Simulation summary

Task: estimate the rVV10 result for ZrHf2Sr2O8 [#12] (remark: doubtful: it includes the strain energy of another functional's geometry).
Answer: mixing energy relative to Sr2Hf3O8 and Sr2Zr3O8 in the C2/m structure 2.998 meV/atom

Task: estimate the rVV10 result for Zr2HfSr2O8 [#12] (remark: doubtful: it includes the strain energy of another functional's geometry).
Answer: mixing energy relative to Sr2Hf3O8 and Sr2Zr3O8 in the C2/m structure -2.671 meV/atom